With PBEsol, we obtain for cubic GeTe (space group Fm-3m) a cell parameter a of 5.890 Å, a crystallographic density Dx of 6.508 g/cm^3, a ⟨dNN⟩ of 2.945 Å and a shortest interatomic distance of 2.945 Å. In experiments on it, a = 6.01 Å (rocksalt) and the density is 6.19 g/cm³ (β, cubic).
With PBE0, we obtain for the (010) surface of indium scandium aluminum oxide InScAl₂O₆ (space group P2₁/c) (10.3 Å thick) a conduction band minimum below the vacuum level of 3.56 eV.
With vdW-DF-cx, we obtain for Br_S (site 1 of 6) in cadmium zinc sulfide CdZn₅S₆ (space group P3m1) (1/18 substitution) a calculated largest energy gap near the Fermi level of 1.470 eV and a calculated gap between the highest occupied and lowest unoccupied levels of 0.000 eV.
With PBE, we obtain for the (101̄0) surface of wurtzite aluminium arsenide (space group P6₃mc) (3.5 Å thick) an ionization energy of 5.62 eV. When AlAs (F-43m) is measured, the ionisation energy is 6 eV.